First-principles data

With DD-r2SCAN, we obtain for the As(N)–Gaᵢ pair in wurtzite gallium mononitride (P6₃mc, hexagonal) (lowest-energy configuration for each charge state) (remark: not checked against measurements) a relaxation volume (charge +3, Fermi level at the valence band top) of 30.8 Å³, a relaxation volume (charge +3, Fermi level at the conduction band bottom) of 48.9 Å³, a slope of the formation energy with tensile biaxial strain in the (001) plane (charge +3, Fermi level at the valence band top) of -677 meV/%, a slope of the formation energy with tensile strain under uniaxial stress along [100] (charge +3, Fermi level at the valence band top, minimum over orientations) of -239 meV/% and a slope of the formation energy with tensile strain under uniaxial stress along [100] (charge +3, Fermi level at the valence band top, maximum over orientations) of -222 meV/%. With DD-PBE0 on HSE06 geometries, we obtain for Mg(Si) in zinc-blende carborundum (3C polytype, charge -1, spin 1/2, about C3v symmetry, nucleus: C with 3 Si at 1.86 Å and 1 Mg at 2.20 Å, with the most spin) an isotropic ¹³C hyperfine coupling a of 42.7 MHz, an axial ¹³C hyperfine coupling b (A∥ = a + 2b) of 49.8 MHz and a net spin on the atom (in its Voronoi cell) of 0.522 electrons. With LAK ΔSCF on r2SCAN geometries, we obtain for an In atom (with a share of the trapped electrons; neighbours O at 2.12, 2.14 and 2.16 Å; nearest metal Ga at 2.74 Å; 1.78 Å from the defect) at an O vacancy (charge 0; the missing O was bonded to 2 In and 1 Ga; nearest metals In at 1.8 Å, Ga at 1.8 Å, In at 2.5 Å, Ga at 3.6 Å and Ga at 3.6 Å) in amorphous indium gallium oxide with an atomic In:Ga ratio of 1:2 (remark: not checked against measurements; a learned potential made the glass) a core-level In 3d binding-energy shift (relative to its element's mean in the defect-free film) of 0.04 eV. With r2SCAN+rVV10, we obtain for a 4-atom Re cluster on the β-Si₃N₄(101̄0) surface terminated by 4.5 NH₂ and 4.5 NH per nm² (energetically best arrangement flat on the substrate) (remark: may include a change of the surface itself) a shortest Re-Re distance within the cluster of 2.27 Å, a shortest distance to a surface N atom of 2.18 Å, a net Bader charge on the cluster of -0.03 e, a net Hirshfeld spin moment on the cluster of 2.1 μB and an adhesion energy against the free cluster frozen in this shape (positive if bound) of 4.19 eV. Calculations on CF₂C(O)CHC(CF)O adsorbate on Al/Cu-terminated θ-phase CuAl₂(101) with rev-vdW-DF2 yield a net Bader charge on the adsorbate of -2.74 e, a work function change on adsorption (one adsorbate per 1.88 nm²) of 0.11 eV and a highest harmonic wavenumber of the adsorbate of 3105 cm-1. With scalar-relativistic r2SCAN, we obtain for a single gas-phase pair of neutral Lu and Hg atoms (energetically lowest electronic state obtained) a highest occupied orbital energy (1.6 Å apart) of -4.00 eV, a highest occupied orbital energy (1.8 Å apart) of -3.94 eV, a highest occupied orbital energy (2 Å apart) of -3.75 eV, a highest occupied orbital energy (2.2 Å apart) of -3.61 eV, a highest occupied orbital energy (2.4 Å apart) of -3.48 eV and a highest occupied orbital energy (2.6 Å apart) of -3.36 eV. With HSE06, we obtain for the Ge(Al)–S(N) pair in wurtzite aluminium nitride (P6₃mc, hexagonal) (charge +1, spin 1/2, about Cs symmetry, nucleus: N with 3 Al at 1.89 to 1.91 Å and 1 Ge at 1.91 Å, 1.91 Å from the atom with the most spin) (remark: this charge is never the stable one) a net p spin on the atom (in its PAW sphere) of 0.057 electrons. Calculations on ZB GaN containing 4.17% calcium and 4.17% tin (cation basis) (no applied stress, one SQS realization with cell contents Ga₄₄Ca₂Sn₂N₄₈) with r2SCAN+rVV10 (remark: not checked against measurements) yield a lattice constant a of 4.538 Å. Calculations on the reaction Ge-Se + HF → Ge-F + H-Se of one molecule with one Ge-Se bond in GeSe glass (for one 2.4 Å Ge–Se bond selected for low product energy, attacked Ge coordinated by 4 Se, leaving Se by 2 Ge, Ge–Se–Ge angle 94°) with r2SCAN on r2SCAN+rVV10 geometries (remark: not checked against measurements; a learned potential made the glass) yield an energy of the molecule beside the bond before it reacts (relative to the free gas and the empty glass) of -0.05 eV. Calculations on a 4-atom Zn cluster on hydroxylated monoclinic HfO2(-111), with 2.3 terminal OH and 2.3 bridging OH per nm² (lowest heaped or upright form) with r2SCAN+rVV10 yield a shortest Zn-Zn distance within the cluster of 2.49 Å, a shortest distance to a surface O atom of 2.00 Å, a net Bader charge on the cluster of 0.14 e, a net Hirshfeld spin moment on the cluster of 0.0 μB and an adhesion energy against the free cluster frozen in this shape (positive if bound) of 1.28 eV. With LAK on r2SCAN geometries, we obtain for an O atom (bonded to 1 Ga and 2 Zn; 2.94 Å from the defect) at an O vacancy holding one H (charge +1; as H on metal; the missing O was bonded to 2 Ga and 1 Zn; nearest metals Ga at 1.6 Å, Zn at 1.9 Å, Ga at 2.1 Å, Zn at 3.4 Å and Zn at 3.7 Å) in amorphous Ga-Zn oxide (Ga:Zn = 2:1) (remark: such values missed their lab check; a learned potential made the glass) a quadrupole coupling C_Q of ¹⁷O of -5.03 MHz. With ωB97M-V/SMD//B3LYP-D4, we obtain for the aqueous cleavage of the Si-O bond of SiF3-OAl(OH)3⁻ (a cluster model of a silicate of Al) by F⁻ (associative attack at 1 molar etchant, with 3 more water molecules included explicitly) (remark: this method missed its lab check; continuum solvation is poor at so high a charge; includes the metal's uptake of water; the metal may hold too few waters; forms with a further bridge, which can be much lower, were left out) an electronic energy of the third intermediate relative to the separated reactants (adduct) of -84.2 kJ/mol, an electronic energy of the fourth transition state relative to the separated reactants (Si-O breaks) of -53.0 kJ/mol and an electronic energy of the product complex relative to the separated reactants of -74.9 kJ/mol. With HSE06, we obtain for the N(O)–N(O) pair in low quartz (silicon(IV) oxide) (lowest-energy configuration for each charge state) (remark: depends on the cell's size; not checked against measurements) a relaxation volume (charge +1, Fermi level at the valence band top) of -39.8 Å³ and a relaxation volume (charge +1, Fermi level at the conduction band bottom) of -23.0 Å³. With r2SCAN on r2SCAN+rVV10 geometries, we obtain for a C atom (in C12H29N3Ta; bonded to 2 H, N and C; one of 4 alike) of reacted Ta(NtBu)(NEt2)3 (split into C12H29N3Ta (on Si) and C4H10N (on Si)) on Si(100)-p(2×2) (clean, buckled dimers) (θ = 0.42 nm⁻²) (remark: other products may be lower) a Bader charge of C (ground state) of 0.36 e, a Bader charge of C (with the core hole, counting its charge) of -0.76 e, an adsorbate's gain of Bader electrons with the core hole (which overstates the charge transfer) of 0.32 and a range of the initial-state C 1s shifts over the like atoms (highest less lowest) of 0.36 eV. Calculations on an isolated GeO₂(100) slab of 6 cation planes built from the α-PbO₂-like Pbcn phase (H₂O adsorbed on both surfaces at 3 per 25 Å² each, indexed to lattice parameters 4.3, 5.3 and 4.8 Å) with one-shot HSE06 on r2SCAN+rVV10 orbitals and geometries (remark: not checked against measurements; some molecules are loosely bound and turn easily; sensitive to the arrangement of H; the k-mesh can miss a band edge) yield an ionisation energy (face with the higher vacuum level) of 8.36 eV, an ionisation energy (face with the lower vacuum level) of 8.27 eV, an electron affinity (face with the higher vacuum level) of 3.76 eV, an electron affinity (face with the lower vacuum level) of 3.67 eV and a computed band gap (counting any surface states) of 4.60 eV. Calculations on diffusion of hydrogen along a Σ7 (321)[1̄11] symmetrical tilt grain boundary in face-centered cubic iridium with RPBE (remark: the same calculation in r2SCAN missed its lab check) yield a segregation energy from its most stable site in bulk Ir (negative if bound) of -0.68 eV. With HSEsol, we obtain for the Zr(Y)–V(O) pair in cubic yttrium(III) oxide (Ia3̄, cubic) (lowest-energy configuration for each charge state) (remark: not checked against measurements) a relaxation volume (charge 0) of -3.0 Å³. With transition-state theory on rev-vdW-DF2 with r2SCAN+rVV10's prefactor, we obtain for an isolated Na adatom on H-covered Ru(0001) (1 ML H, fcc sites) (remark: the same calculation in r2SCAN+rVV10 missed its lab check on barriers; only a scale, as the barrier is under 3 kT) a rate per path of hopping in the easiest direction (250 °C) of 3.8e+11 s⁻¹ and a rate per path of hopping in the easiest direction (400 °C) of 6.4e+11 s⁻¹. Calculations on a Pca2_1 HfO₂(001) ferroelectric capacitor with Co-terminated CoSi₂(001) electrodes under short-circuit boundary conditions (8 cation layers thick, fluorite-type CoSi₂ strained to match the film, abrupt interfaces, single domain, polarization relative to cubic fluorite) with PBEsol with a finer k-mesh on r2SCAN+rVV10 geometries (remark: the same calculation in r2SCAN+rVV10 missed its lab check; the electrode is strained by up to 5.6%; includes any change in the interface's bonding) yield a change in the electron barrier on polarization switching (pointing away from the electrode minus toward it) of -1.51 eV. Calculations on the wet-etch step in which HF₂⁻(aq) breaks the Si-Si bond of SiH₂(OH)-Si(SiH₃)₂GeH₃ (cluster model of SiGe) (associative attack at 1 molar etchant, with 3 more water molecules included explicitly) with ωB97M-V/SMD//B3LYP-D4 (remark: this method missed its lab check) yield an electronic energy of the first intermediate relative to the separated reactants (adduct) of -37.1 kJ/mol, an electronic energy of the second intermediate relative to the separated reactants (with the bond broken and a new group on the center) of -47.5 kJ/mol and an electronic energy of the third transition state relative to the separated reactants (H transfer) of -17.3 kJ/mol. With PBEsol, we obtain for Pbca Hf₀.₅Zr₀.₅O₂ with 3.12% Si cation-site substitution and 3.12% uncompensated O-site vacancies (no applied stress, one SQS realization with cell contents Zr₁₆Hf₁₅SiO₆₂) (remark: not checked against measurements; an electronic state is unsure) a shortest edge of the pseudocubic cell of 5.002 Å, a middle edge of the pseudocubic cell of 5.028 Å and a longest edge of the pseudocubic cell of 5.237 Å. Calculations on the recoil ejection of F from the surface of initially bare α-Al2O3(0001), then modified (O replaced by 2 F: 0.7 per nm²) (kick along the outward normal to the F atom, which has 3 F-Al bonds to the surface and lies 2.33 Å below the highest atom, 1.37 nm² cell at 0 K, one trajectory after a recoil of 14.97 eV) with r2SCAN molecular dynamics yield a rise of the F (at 4.42 fs) of 0.54 Å, a rise of the F (at 9.07 fs) of 1.07 Å, a rise of the F (at 13.37 fs) of 1.52 Å, a rise of the F (at 19.34 fs) of 2.03 Å, a rise of the F (at 26.07 fs) of 2.52 Å and a rise of the F (at 34.82 fs) of 3.08 Å. Calculations on the transition state of the gas-phase abstraction Ru(acac)3 + OH → Ru(CH3C(O)CHC(CH2)O)(acac)2 + H2O (triplet path; acac: acetylacetonate) with ωB97X-D3(BJ) yield a C-H distance (breaking bond) of 1.22 Å, a C-H Mayer bond order (breaking bond) of 0.67, a O-H distance (forming bond) of 1.32 Å and a O-H Mayer bond order (forming bond) of 0.36. Calculations on the 13 O atoms (those within 4 Å of the defect) at an O vacancy (charge +2; the missing O was bonded to 4 In; nearest metals In at 2.2 Å, In at 2.4 Å, In at 2.6 Å, In at 2.7 Å and In at 3.5 Å) in amorphous indium gallium oxide with an atomic In:Ga ratio of 2:1 with r2SCAN (remark: not checked against measurements; a learned potential made the glass; without the cell's charged background, about 0.2 eV higher per unit of positive charge) yield a mean initial-state O 1s binding-energy shift (relative to the same atoms without the defect) of 0.25 eV.